{"formula": "bare TiN(100) versus amorphous SiO2 with 4.1 OH per nm²", "case": "initial uptake of WCl5 after the inhibitor acetylacetone (enol) (100 Pa; a layer with a one-molecule gap in each cell wherever it stays), at 10 Pa precursor", "xc": "transition-state theory on optB88-vdW//r2SCAN+rVV10 (no better than guessing on published processes)", "remark": "r2SCAN+rVV10 missed its lab check on sticking probabilities; first steps on ideal surfaces, not a film's selectivity; one patch of a glass that a learned potential made; the slab has a lower form; this approach missed its lab check on selectivity; uptake on TiN(100) may be too high", "orders of magnitude in uptake-rate ratio, TiN(100) over SiO2, at 250 °C": 0.1, "orders of magnitude in uptake-rate ratio, TiN(100) over SiO2, at 400 °C": 0.7, "orders of magnitude in uptake-rate ratio, TiN(100) over SiO2, at 550 °C": 1.2}